Cs2PoI6 (Fm-3m), (111) surface, 6.8 Å film; DFT-HSE06; EA 3.7 eV
Nb2WMoSe8 (P3m1, No. 156), neutral Nb vacancy (site 2 of 2), 36-atom cell, μ_i = μ_i(pure element); PET-OMat-S (machine-learned potential) (remark: doubtful: it includes the strain energy of another functional's geometry); formation enthalpy 4.2 eV
CrRu3 (Imm2), (100) surface, 4.0 Å film; DFT-HSE06; mean density of states in a window of roughly ±0.2 eV centred on E_F 0.731 states/eV per atom
SrLaCuSe3 (P21/m, No. 11); SG4 (remark: doubtful); harmonic mean of the directional hole effective masses 1.161 m_e